DFT results

Calculations on cubic Li$_{3}$Sb(111)/trigonal SrMg$_{2}$Bi$_{2}$(0001) with r2SCAN+rVV10 yield a work of separation of 1.19 J/m², a shortest distance across of 2.84 Å and an interface dipole of -0.689 eV.

With r2SCAN+rVV10, we obtain for cubic BaTe(100)/orthorhombic GeSe(001) a work of separation of 0.300 J/m², a shortest distance across of 2.90 Å and an interface dipole of -0.499 eV.

Calculations on P42/mnm RuO2(101) on P63/mmc Ta2GaC(0001) with r2SCAN+rVV10 yield a work of separation of 5.35 J/m², a shortest distance across of 2.00 Å and a contact potential of 0.227 eV.

Calculations on cubic ZnTe(110)/hexagonal Ba$_{4}$Ta$_{2}$O$_{9}$(0001), fit 2 with r2SCAN+rVV10 yield a work of separation of 0.639 J/m², a shortest distance across of 1.95 Å and an interface dipole of 2.61 eV.

Calculations on P63/mmc Nb4AlC3(0001) on F-43m ZnS(110) with r2SCAN+rVV10 (remark: this method failed a lab check: work of separation) yield a work of separation of 2.31 J/m².

With r2SCAN+rVV10, we obtain for orthorhombic SrHfO$_{3}$(010)/tetragonal LaSF(001) a work of separation of 1.25 J/m², a shortest distance across of 2.39 Å and an interface dipole of -1.44 eV.

With r2SCAN+rVV10, we obtain for cubic TiN(100)/cubic MgPd(110) a work of separation of 1.66 J/m², a shortest distance across of 2.30 Å and a contact potential of -1.32 eV.

With r2SCAN+rVV10, we obtain for P63mc MgTe(10-10) on P-3m1 CaMg2As2(0001) a work of separation of 0.797 J/m², a shortest distance across of 2.68 Å and an interface dipole of 1.26 eV.

With r2SCAN+rVV10, we obtain for hexagonal AlN(11$\bar{2}$0)/cubic BeSe(100), fit 2 a work of separation of 2.09 J/m², a shortest distance across of 1.61 Å and an interface dipole of -0.169 eV.

Calculations on cubic YB$_{12}$(110)/cubic La$_{2}$Zr$_{2}$O$_{7}$(110) with r2SCAN+rVV10 (remark: this method failed a lab check: work of separation) yield a work of separation of 1.66 J/m².

Calculations on orthorhombic MoO$_{3}$(100)/tetragonal Cu$_{2}$WS$_{4}$(001) with r2SCAN+rVV10 yield a work of separation of 0.314 J/m², a shortest distance across of 3.25 Å and an interface dipole of 1.01 eV.

With r2SCAN+rVV10, we obtain for cubic K$_{2}$S(111)/tetragonal ZnCN$_{2}$(100) a work of separation of 0.993 J/m², a shortest distance across of 2.19 Å and an interface dipole of -1.35 eV.

With r2SCAN+rVV10, we obtain for Fd-3m Ge(111) on Fm-3m ZrO2(111) a work of separation of 0.768 J/m², a shortest distance across of 1.92 Å and an interface dipole of 1.04 eV.

Calculations on Fm-3m LiCl(100) on Pca21 CoAsS(010) with r2SCAN+rVV10 yield a work of separation of 0.263 J/m², a shortest distance across of 2.74 Å and an interface dipole of -0.500 eV.

With r2SCAN+rVV10, we obtain for Pm-3m NiAl(110) on Im-3m Ta(110) a work of separation of 4.33 J/m², a shortest distance across of 2.66 Å and a contact potential of -0.0782 eV.

With r2SCAN+rVV10, we obtain for cubic LaBi(100)/tetragonal PbClF(001) (remark: this method failed a lab check: work of separation) a work of separation of 0.405 J/m².

Calculations on TiO$_{2}$(100) [P4$_{2}$/mnm]/tetragonal PbBrF(001) with r2SCAN+rVV10 yield a work of separation of 0.210 J/m², a shortest distance across of 3.14 Å and an interface dipole of 0.0438 eV.

Calculations on Ti(0001) on anti-rutile-type Ti$_{2}$N(101) with r2SCAN+rVV10 yield a work of separation of 4.03 J/m², a work of adhesion (at most twice the metal's surface energy) of 4.03 J/m², a contact angle of 47.4 degrees and a spacing of 1.65 Å.

With r2SCAN+rVV10, we obtain for Fm-3m NaF(100) on P42/mnm MgH2(100) a work of separation of 0.239 J/m², a shortest distance across of 2.04 Å and an interface dipole of -1.81 eV.

Calculations on trigonal Nd$_{2}$O$_{3}$(0001)/trigonal CaMg$_{2}$As$_{2}$(0001) with r2SCAN+rVV10 yield a work of separation of 1.02 J/m², a shortest distance across of 2.02 Å and an interface dipole of 0.210 eV.

Calculations on tetragonal SnO$_{2}$(100)/trigonal CaSb$_{2}$O$_{6}$(11$\bar{2}$0) with r2SCAN+rVV10 yield a work of separation of 1.63 J/m², a shortest distance across of 1.92 Å and an interface dipole of -0.0701 eV.

With r2SCAN+rVV10, we obtain for cubic CdS(110)/monoclinic Ca$_{3}$WO$_{6}$(10$\bar{1}$) a work of separation of 1.08 J/m², a shortest distance across of 2.14 Å and an interface dipole of 0.758 eV.

With r2SCAN+rVV10, we obtain for Re(0001) on MgWO4(010) (wolframite structure) (remark: this method failed a lab check: a work of adhesion's change between two substrates) a work of separation of 1.07 J/m², a work of adhesion (at most twice the metal's surface energy) of 1.07 J/m² and a contact angle of 132 degrees.

Calculations on cubic La$_{2}$Zr$_{2}$O$_{7}$(110)/tetragonal AgAlS$_{2}$(110) with r2SCAN+rVV10 yield a work of separation of 0.656 J/m², a shortest distance across of 1.74 Å and an interface dipole of -1.58 eV.